H2(ads) → 2 H(ads) on Mo(110) covered with 2.9 (CH3)3CN nm⁻², 1.75 nm² cell by optB88-vdW//rev-vdW-DF2 (remark: the same calculation in rev-vdW-DF2 missed its lab check on clean surfaces' barriers) → reverse reaction barrier with respect to separately adsorbed products 1.21 eV, saddle-point energy with respect to the gaseous reactant -0.25 eV
surface reaction Si2H6(ads) + Cl(ads) → SiH3SiH2(ads) + HCl(ads) on Rh(111) bearing 6.0 preadsorbed Cl per nm², 1.01 nm² cell by RPBE//rev-vdW-DF2 (remark: a bond is so stretched that an adsorbate may be little more than its pieces; an adsorbed state may be short-lived; the path may rise further; only an estimate, as no saddle converged) → reverse reaction barrier with respect to separately adsorbed products 2.29 eV
reaction H2* → 2 H* on Ru(0001) precovered with 1.3 cymene per nm², 1.59 nm² cell, cymene: p-cymene by r2SCAN+rVV10//rev-vdW-DF2 (remark: the same calculation in rev-vdW-DF2 missed its lab check on clean surfaces' barriers; the top lies below the separated reactants or products) → reverse reaction barrier with respect to separately adsorbed products 0.82 eV, saddle-point energy with respect to the gaseous reactant -0.64 eV
reaction Ni(CH2CHCH2)(Cp)* → Ni(CH2CHCH2)* + (Cp)* on Al/Ni-terminated NiAl(110) precovered with 12.8 Al per nm², 0.94 nm² cell by optB88-vdW//rev-vdW-DF2 (remark: the same calculation in rev-vdW-DF2 missed its lab check on clean surfaces' barriers; the surface itself rearranges; DFT didn't follow the whole path) → reverse reaction barrier with respect to separately adsorbed products 2.70 eV